Calculations on Sc6Ru2Li3Ag (I4mm, tetragonal) with PET-OMat-S (machine-learned potential) yield an aggregate shear-wave velocity VS of 2.427 km/s and a θD^el of 297.4 K. With PET-OMAD-S (machine-learned potential), we obtain for RuIrGa2 (P4/mmm, tetragonal) an aggregate shear-wave velocity VS of 2.623 km/s and a θD^el of 367.0 K. With PBEsol, we obtain for K2In2Si3GeO12 (P1, triclinic) an aggregate shear-wave velocity VS of 3.497 km/s and a θD^el of 498.3 K. Calculations on In2Ga5P7 (R3m, rhombohedral) with PBEsol yield an aggregate shear-wave velocity VS of 3.187 km/s and a θD^el of 378.9 K. With PET-MAD-S 1.6 (machine-learned potential), we obtain for Y4AsBiSb2 (Cmmm, orthorhombic) an aggregate shear-wave velocity VS of 2.404 km/s and a θD^el of 258.6 K. Calculations on In5Al3P8 (R3m, rhombohedral) with PBEsol yield an aggregate shear-wave velocity VS of 3.010 km/s and a θD^el of 349.2 K. Calculations on Au2SbAsS4 (P1, triclinic) with r2SCAN yield an aggregate shear-wave velocity VS of 1.329 km/s and a θD^el of 148.5 K. With PBEsol, we obtain for Sn3PbS2Se2 (C2/m, monoclinic) an aggregate shear-wave velocity VS of 2.234 km/s and a θD^el of 251.4 K. With r2SCAN, we obtain for MoCoNi2Al2 (I4/mmm, tetragonal) (remark: doubtful) an aggregate shear-wave velocity VS of 3.587 km/s and a θD^el of 518.1 K. With SevenNet-l3i5 (machine-learned potential), we obtain for Cs2KRbAu2P2 (Pm, monoclinic) an aggregate shear-wave velocity VS of 0.915 km/s and a θD^el of 94.61 K. Calculations on La6As2SbBiP2 (C2/m, monoclinic) with MACE-MPA-0 (machine-learned potential) yield an aggregate shear-wave velocity VS of 2.502 km/s and a θD^el of 262.1 K. With SevenNet-l3i5 (machine-learned potential), we obtain for Sn7Ge6Pb2Si (Pm, monoclinic) an aggregate shear-wave velocity VS of 1.457 km/s and a θD^el of 156.2 K. With PBEsol, we obtain for Ni7Al (I4/mmm, tetragonal) an aggregate shear-wave velocity VS of 3.430 km/s and a θD^el of 518.9 K. Calculations on K2ZnPbO4 (P2/m, monoclinic) with PBEsol yield an aggregate shear-wave velocity VS of 2.522 km/s and a θD^el of 347.3 K. With PET-OMat-S (machine-learned potential), we obtain for CoIr3Ge4 (Pm, monoclinic) an aggregate shear-wave velocity VS of 2.334 km/s and a θD^el of 312.5 K. With PET-OMAD-S (machine-learned potential), we obtain for Mg3BeP2N6 (P1, triclinic) an aggregate shear-wave velocity VS of 5.485 km/s and a θD^el of 840.9 K. Calculations on Ba2C2Te (C2/m, monoclinic) with HSE06 yield an aggregate shear-wave velocity VS of 1.519 km/s and a θD^el of 161.6 K. With MACE-MPA-0 (machine-learned potential), we obtain for CsKCd2OSe2 (Cm) an aggregate shear-wave velocity VS of 1.456 km/s and a θD^el of 156.1 K. Calculations on Cu2InAlTe2Se2 (P1, triclinic) with PBEsol yield an aggregate shear-wave velocity VS of 2.076 km/s and a θD^el of 236.0 K. Calculations on BiInSe3 (P2_1/m, monoclinic) with PBEsol yield an aggregate shear-wave velocity VS of 1.463 km/s and a θD^el of 160.9 K. Calculations on W8Al3Ga (Immm) with PET-MAD-S 1.6 (machine-learned potential) yield an aggregate shear-wave velocity VS of 2.718 km/s and a θD^el of 361.5 K. Calculations on Li2RbPSeS3 (Cm) with PET-OMat-S (machine-learned potential) yield an aggregate shear-wave velocity VS of 2.210 km/s and a θD^el of 254.8 K. Calculations on MnFeCo2Ni8 (Fmm2, orthorhombic) with MACE-MPA-0 (machine-learned potential) yield an aggregate shear-wave velocity VS of 3.370 km/s and a θD^el of 500.3 K. Calculations on Pt3GeSe4Te4 (Cm) with rVV10 yield an aggregate shear-wave velocity VS of 1.762 km/s and a θD^el of 200.7 K.